Simulation summary

[rev-vdW-DF2//r2SCAN+rVV10] amorphous Si3N4 with 4.3 F and 4.3 NH per nm², etch step (*N)SiF3 + Cl(g) → *N• + SiClF3(g) (Cl• breaking the last Si-N back bond, from the Si side; once the site has reacted with 2 HF), at a site where one Si atom starts bonded to F at 1.57, F at 1.58, F at 1.58, N at 1.67 Å, 1.16 nm² cell (remark: not checked against measurements; one patch of a glass that a learned potential made; one site of one small amorphous model; the surface is metastable, as it has a lower form; without the halogen atom's spin-orbit coupling): adsorption energy before reaction (negative if bound) = -1.26 eV
[ωB97M-V//r2SCAN+rVV10] hydroxylated monoclinic-phase HfO2 (-111), OH site density 2.3 per nm² terminal plus 2.3 per nm² bridging, reaction O-AlMeCl* + H2O → O-AlCl(OH)* + CH4 (co-reactant's ligand exchange; following O-H* + AlMe2Cl → O-AlMeCl* + CH4; the grafted Al is bonded to one O and one OH of the surface), 1.31 nm² slab cell (remark: not checked against measurements): adsorption energy before reaction (negative if bound) = -1.43 eV, reaction energy (from the separated reactants to the separated products) = -1.38 eV, reaction energy (from the separated reactants to the separated products, at the best site found) = -1.82 eV, reaction energy (from the separated reactants to the adsorbed products, before desorption) = -1.70 eV, desorption energy of the gaseous product = 0.32 eV
[HSE06-D3(BJ)//r2SCAN+rVV10] clean germanium (001) surface with a 2×1 reconstruction, reaction SiCl4(g) → SiCl3* + Cl* (dissociative adsorption; the two halves go to neighbouring atoms of two dimers in one row) at whichever two nearby dimer atoms give the lowest path (bare Ge and bare Ge), 2.56 nm² slab cell (remark: not checked against measurements): adsorption energy before reaction (negative if bound) = -0.62 eV, reaction energy (from the separated reactants to the product) = -1.75 eV, reaction energy (from the separated reactants to the product, at the best site found) = -1.99 eV
[HSE06-D3(BJ)//r2SCAN+rVV10] adsorbate-free GaP(001)-2×4 with mixed dimers, reaction AsH2C(CH3)3(g) → AsHC(CH3)3* + H* (dissociative adsorption; AsHC(CH3)3 goes to the Ga atom and H to the P atom) at the two atoms of one dimer (bare Ga and bare P), periodic cell with a 2.36 nm² cross section (remark: not checked against measurements): adsorption energy before reaction (negative if bound) = -1.03 eV, reaction energy (from the separated reactants to the product) = -1.28 eV
[ωB97M-V//r2SCAN+rVV10] GaSb(110) surface without adsorbates, reaction PH3(g) → PH2* + H* (dissociative adsorption; PH2 goes to the Ga atom and H to the Sb atom) at two bonded surface atoms (bare Ga and bare Sb), 1.58 nm² slab cell (remark: not checked against measurements): adsorption energy before reaction (negative if bound) = -0.78 eV, reaction energy (from the separated reactants to the product) = -0.05 eV, reaction energy (from the separated reactants to the product, at the best site found) = -0.44 eV
[HSE06-D3(BJ)//r2SCAN+rVV10] a-SiO2 with a surface fluorine concentration of 4.1 at./nm², etch step (*O)3SiF + CH3F(g) → (*O)2SiF2 + *OCH3 (CH3F breaking the Si-O back bond), at the Si atom initially bonded to one F (1.56 Å) and three O (1.61, 1.62, 1.64 Å), 1.61 Å bond cleaved, 1.45 nm² surface cell (remark: not checked against measurements; one patch of a glass that a learned potential made; one site of one small amorphous model; the surface is metastable, as it has a lower form): adsorption energy before reaction (negative if bound) = -0.31 eV, reaction energy (from the separated reactants to the product, at the best site found) = -1.36 eV
[RPBE//r2SCAN+rVV10] InGaZnO4 (amorphous, OH coverage 6.9 nm⁻²), reaction O-ZnMe* + H2O → O-Zn(OH)* + CH4 (co-reactant's ligand exchange; following O-H* + ZnMe2 → O-ZnMe* + CH4; the grafted Zn is bonded to two O of the surface), periodic cell with a 1.16 nm² cross section (remark: not checked against measurements; one patch of a glass that a learned potential made): adsorption energy before reaction (negative if bound) = -0.19 eV, reaction energy (from the separated reactants to the separated products) = 0.52 eV, reaction energy (from the separated reactants to the separated products, at the best site found) = -0.62 eV, reaction energy (from the separated reactants to the adsorbed products, before desorption) = 0.56 eV, desorption energy of the gaseous product = -0.04 eV
[RPBE//r2SCAN+rVV10] H-covered 3C-SiC(001)-2×1, reaction NH3(g) + H* → NH2* + H2(g) (exchange with a surface group; the two bonds swap partners) at a surface Si atom, 1.52 nm² cell (remark: not checked against measurements): adsorption energy before reaction (negative if bound) = 0.09 eV, reaction energy (from the separated reactants to the separated products) = -0.02 eV, reaction energy (from the separated reactants to the adsorbed products, before desorption) = 0.00 eV, desorption energy of the gaseous product = -0.02 eV